First-principles data

| Compound | Space group | System | Method | Remark | Result |
|---|---|---|---|---|---|
| Ga$_2$AlP$_2$As | P3m1 | (11$\bar{2}$0) facet, 7.9 Å film | MACE-MPA-0 (machine-learned potential) | - | surface energy γ 0.7 J/m2 |
| Ni$_2$GaAs | Pmn2$_1$ | (1 0 0) facet, 10.4 Å film | DFT (LDA) | - | vacuum work function 5.0 eV |
| SnBiSbSe4 | R3m | - | DFT-HSE06 | - | theoretical band gap 0.4 eV |
| Mg$_6$SiSnGe | Imm2 | - | DFT-PBE | - | average volume per atom 23 Å³/atom |
| scandium aluminate | R3c | - | PBE0 | doubtful: it includes the strain energy of another functional's geometry | enthalpy of mixing ΔH$_{mix}$ from the R$\bar{3}$c end members Sc$_2$O$_3$ and Al$_2$O$_3$ 36.30 meV atom⁻¹ |
| Nb$_2$CN | P3m1 | (11$\bar{2}$0) facet, 8.3 Å film | DFT-PBE | - | vacuum work function 3.8 eV |
| Mg$_4$CdCuO$_6$ | P2/m | N$_{O}$ (site 1 of 4), 8.33% N | DFT (LDA) | doubtful | net magnetic moment of the simulation cell (spin only) 3 μB |
| theta-alumina | - | (1 0 0) facet, 11.5 Å film | DFT-PBEsol | - | VBM depth below vacuum 7.0 eV |
| HfTiS$_6$ | - | 2D form | DFT-HSE06 | doubtful | VBM depth below vacuum 6.1 eV |
| Pb3Cd2S3Te2 | R3m | (11-20) surface, 4.2 Å film | PET-OMAD-S (machine-learned potential) | - | surface energy γ 0.2 J/m2 |
| scheelite-type NaO$_4$I | - | (0 0 1) facet, 8.8 Å film | DFT-r2SCAN | - | mean nearest-neighbour distance 1.887 angstrom; slab thickness between the outermost nuclei 7.924 angstrom; closest atom–atom distance 1.770 angstrom |
| NbMoN2 | P-6m2 | (11-20) surface, 8.8 Å film | DFT-PBEsol | - | surface energy γ 2.0 J/m2 |
| Ca$_2$Cu$_6$P$_5$ | Fmmm | - | DFT-r2SCAN | - | D(E) averaged from about 0.4 eV below to about 0.4 eV above E$_F$ 0.192 states/eV per atom |
| cesium hafnium chloride | Fm$\bar{3}$m | (1 1 1) facet, 5.9 Å film | DFT-PBEsol | - | surface energy γ 0.1 J/m2 |
| zinc-blende boron phosphide | F$\bar{4}$3m | (1 1 0) facet, 19.2 Å film | DFT-PBEsol | - | conduction band minimum below the vacuum level 5.2 eV |
| SnGeS$_4$ | I4$_1$/a | 2D form, 3 layers | rev-vdW-DF2 | - | cleaving energy 0.4 J/m2 |